rhombohedral FeTlO3 (space group R-3)
functional: DFT (r2SCAN)
R at 589 nm: 40.30 %
refractive index n (λ = 589 nm): 3.035
Im(ñ) at 589 nm: 2.013
refractive index n (λ = 193 nm): 1.358

tetragonal Pd5PbSb (space group P4/mmm)
functional: DFT (r2SCAN)
R at 589 nm: 65.15 %
Im(ñ) at 589 nm: 3.967
refractive index n (λ = 193 nm): 1.342
Im(ñ) at 193 nm: 1.748

HfNbSi2C4 (space group P3m1)
functional: DFT (PBEsol)
R at 589 nm: 34.49 %
refractive index n (λ = 589 nm): 3.220
Im(ñ) at 589 nm: 1.361
refractive index n (λ = 193 nm): 2.341
Im(ñ) at 193 nm: 2.478

monoclinic tantalum diarsenide (space group C2/m)
functional: mBJ
R at 589 nm: 47.98 %
refractive index n (λ = 589 nm): 4.793
Im(ñ) at 589 nm: 1.815
refractive index n (λ = 193 nm): 1.734
Im(ñ) at 193 nm: 2.782